First-principles data

When Cl on O's site next to Nb on Zr's site in monoclinic ZrO2 [P21/c] (charge 0, spin 1, on the O site with 3 Zr at a mean 2.09 Å, about C1 symmetry, nucleus: Nb with 6 O at 2.11 to 2.24 Å and 1 Cl at 2.36 Å, part of the defect and with the most spin) is calculated with DD-PBE0 on HSE06 geometries (remark: not checked against measurements), the quadrupole coupling eQVzz/h of ⁹³Nb is 44.1 MHz.